Calculated properties

| Compound | Symmetry | Method | Mean atomic volume [A^3/atom] |
|---|---|---|---|
| TiNbNi2 | P21/c | r²SCAN | 13.7 |
| Li2NiMo3N6 (lithium nickel molybdenum nitride) | P63/mcm | r²SCAN | 9.2 |
| Ba2SrFeN3 (barium strontium iron nitride) | P61 | r²SCAN | 21.5 |
| MoH2F8 | Cmc21 | r2SCAN+rVV10 | 11.5 |